First-principles data

compound & symmetry & case & theory & remark & result \\
\hline
trigonal HfTi4VN6 & P3m1 & - & HSE06 & doubtful: it includes the strain energy of another functional's geometry & formation energy -1.66 eV/atom \\
half-Heusler NaCdAs & - & - & r2SCAN & - & formation energy -0.49 eV/atom \\
rhombohedral MgY2GeO6 & R-3 & - & PET-OMat-S (machine-learned potential) & without LO-TO splitting & highest phonon wavenumber at q = 0 (without LO–TO splitting) 678 cm^-1 \\
rhombohedral LaFClI & R3m & -0.75% biaxial strain in the (0001) plane & TPSSh & - & theoretical band gap Eg 3.88 eV \\
trigonal Ga3PAs2 & P3m1 & +1% uniaxial strain along [0001] & HSE06 & - & theoretical band gap Eg 1.64 eV \\
orthorhombic Pb2HfTiO6 & Imm2 & - & RS-DDH+SOC & - & theoretical band gap Eg 2.83 eV \\
Rb2ZrCl2I4 & C2/m & +1% biaxial strain in the (001) plane & DD-r²SCANH+SOC & - & theoretical Eg (direct) 4.089 eV \\
tetragonal Ti3MoAl2 & P4/mmm & on the lattice of Ti3MoGa2 & HSE06 & - & DOS near EF (about ±0.2 eV) 0.401 states/eV per atom \\